Compound  Space group  Method  Phonon-limited resistivity at room temperature along the most conductive direction (r2SCAN, with any spin-orbit correction) [uOhm cm]
Cu2 Ru1 Y3  P4/mmm  r²SCAN  17.69
Ca1 In2 Ni1  Cmcm  r²SCAN  10.43